| Crystal | Case | Theory | Remark | Nearest-neighbour H_ads–Ni_surf distance [angstrom] | Nearest-neighbour H_ads–Al_surf distance [angstrom] |
|---|---|---|---|---|---|
| hydrogen atom adsorbed on Al/Ni-terminated NiAl (110) with a prior H coverage of 14.9 per nm² | A = 0.94 nm² | rev-vdW-DF2 | the layer rearranges into a higher form than its reference, and a lower one may exist | 1.70 | 1.99 |